DFT results

* AuCuIn2Te4 (I-4, no. 82): GGA-PBEsol ΔHf -0.19 eV atom⁻¹